{"compound": "the gas-phase reaction AsCl2(NHtBu) → AsCl2 + NHtBu", "method": "CCSD(T)//PBE0-D3(BJ)", "remark": "not checked against measurements", "bond dissociation enthalpy at 298 K [kJ/mol]": 276.2}
{"compound": "gas-phase reaction Pb(OiPr)4 → Pb(OiPr)3 + OiPr", "method": "ωB97M-V//PBE0-D3(BJ)", "remark": "not checked against measurements", "bond dissociation enthalpy at 298 K [kJ/mol]": 205.3, "Gibbs energy of reaction at 298 K and 1 bar [kJ/mol]": 143, "Gibbs energy of reaction at 500 K and 1 bar [kJ/mol]": 99, "Gibbs energy of reaction at 700 K and 1 bar [kJ/mol]": 55}
{"compound": "gas-phase reaction Hf(OEt)4 → Hf(OEt)3 + OEt", "method": "PBE0-D3(BJ)", "remark": "not checked against measurements", "bond dissociation enthalpy at 298 K [kJ/mol]": 463.8, "reaction entropy at 298 K and 1 bar [J/(mol K)]": 185}
{"compound": "gas-phase reaction AlH2(NMe2) → AlH(NMe2) + H", "method": "PBE0-D3(BJ)", "remark": "not checked against measurements", "bond dissociation enthalpy at 298 K [kJ/mol]": 338.3, "reaction entropy at 298 K and 1 bar [J/(mol K)]": 122}